Formula & Space group & System & Theory & Remark & Energy of the pair relative to the two isolated defects [eV] \\
\hline
In$_5$Al$_2$SiSb$_6$ & P1 & intermediate pair configuration & r2SCAN & doubtful: the reference from which the result counts may be unsound & 0.170 \\
Ta$_4$ScV$_7$ & Cmm2 & near configuration & SCAN+rVV10 & doubtful: it includes the strain energy of another functional's geometry & -0.333 \\
Ge7SbSi16 & C2/m & close pair & r2SCAN+SOC & doubtful: it includes the strain energy of another functional's geometry & 0.229 \\
Fe8Co2Ni5Pt & C2/m & far pair & PBEsol & doubtful: the cell, or its vacuum, may be too small for this result & -0.010 \\
SrMo$_6$PS$_7$ & R-3 & distant dopant pair & PBEsol & doubtful: the cell, or its vacuum, may be too small for this result & -0.127 \\
NaTi$_7$Al$_4$N$_4$ & P-3m1 & intermediate pair configuration & HISS & doubtful: it includes the strain energy of another functional's geometry & 0.640 \\
Ca$_{10}$InHg$_5$ & Cmmm & near configuration & r2SCAN+SOC & doubtful: it includes the strain energy of another functional's geometry & -0.053 \\
Ba$_6$Cu$_3$Al$_2$Ga$_{19}$ & P2 & distant dopant pair & MACE-MPA-0 (machine-learned potential) & - & 0.128 \\
Se$_{18}$S$_8$I & P1 & near configuration & r2SCAN+rVV10 & doubtful: it includes the strain energy of another functional's geometry & -1.028 \\
Be$_8$PO$_7$ & Cm & near configuration & r2SCAN & - & -4.682 \\
Hg$_{13}$Bi$_2$Se$_9$Te$_6$ & Cm & intermediate pair configuration & r2SCAN & doubtful & 0.198 \\
Pd8Al7Ir & P1 & far pair & HISS & doubtful: it includes the strain energy of another functional's geometry & -0.484 \\
Mg$_5$SbZn$_3$S$_9$ & P1 & near configuration & LDA & doubtful: it includes the strain energy of another functional's geometry & -1.407 \\
Ti$_8$Ta$_2$Al$_4$C$_5$Cl & R3m & intermediate pair configuration & PBEsol & doubtful: the reference from which the result counts may be unsound & 0.335 \\
W$_4$NiIr$_5$Co$_6$ & Cmc2$_1$ & distant dopant pair & HSE06 & doubtful: it includes the strain energy of another functional's geometry & -0.060 \\
Rb$_6$Zn$_3$PTe$_5$ & P1 & intermediate pair configuration & r2SCAN+D3(BJ) & doubtful: it includes the strain energy of another functional's geometry & -0.012 \\
NbGa$_5$Se$_9$ & P1 & near configuration & PBEsol0 & doubtful: it includes the strain energy of another functional's geometry & -0.936 \\
Ga$_6$AlCN$_6$ & C222$_1$ & distant dopant pair & PBEsol & doubtful & -0.052 \\
Mg7BiTe8 & Cm & close pair & r2SCAN+D3(BJ)-ATM & doubtful: the cell's symmetry or starting geometry may have kept it from a lower structure & -1.494 \\
Ir$_4$SnP$_{11}$ & P1 & distant dopant pair & HSE06 & doubtful: it includes the strain energy of another functional's geometry & -0.143 \\
Y$_{11}$ScPd$_2$Ni$_2$ & P1 & intermediate pair configuration & HSE06 & doubtful: it includes the strain energy of another functional's geometry & -0.099 \\
Ga$_9$Al$_6$P$_3$As$_{10}$Te$_2$ & P1 & distant dopant pair & r2SCAN & doubtful: the reference from which the result counts may be unsound & -0.028 \\
Ta8Nb2C7S & Cm & close pair & optB88-vdW & doubtful: it includes the strain energy of another functional's geometry & -0.551 \\
Ta$_3$Mo$_3$S$_5$NSe$_6$ & - & atomically thin sheet, near configuration & SevenNet-l3i5 (machine-learned potential) & doubtful: the cells may differ in a second way, such as a distortion that only some of them made, so their differences needn't come from the stated change & -0.661 \\